Simulation summary

crystal; symmetry; theory; mass density [g/cm^3]; E_coh per atom [eV per atom]
cubic Ir₂HfSi; Fm-3m, cubic; r2SCAN; 15.80; 6.87